Calculated properties

tetragonal Li₂B₄O₇ (I4₁cd)
functional: an optimally tuned hybrid
calculated Eg: 9.91 eV
lab value: optical gap 7.3 eV (absorption edge)

tetragonal CsK₂FeH₆ (I4/mmm)
functional: hybrid DFT (HSE06)
calculated Eg: 3.08 eV

cubic GdPdTe (F4̄3m)
functional: DFT (PBE)
calculated Eg: 0.00 eV

rhombohedral Ca₂In₂Te₃ (R3̄m)
functional: hybrid DFT (HSE06)
calculated Eg: 0.75 eV